At the HSE06 ΔSCF on r2SCAN geometries level, an O atom (neighbours Ga at 1.89 Å (which has 4 O), Ga at 1.91 Å (5 O), Zn at 2.02 Å (4 O); 2.48 Å from the defect) at interstitial H (charge -1; as H on metal; nearest metals Zn at 1.6 Å, Ga at 1.7 Å, Zn at 3.0 Å, Zn at 3.2 Å and Ga at 3.3 Å) in amorphous-phase InGaZnO$_4$ (remark: not checked against measurements; a learned potential made the glass; usually not the lowest form at this charge; without the cell's charged background, about 0.2 eV higher per unit of positive charge) shows a ΔBE(O 1s) relative to the O mean in the defect-free film of -0.09 eV.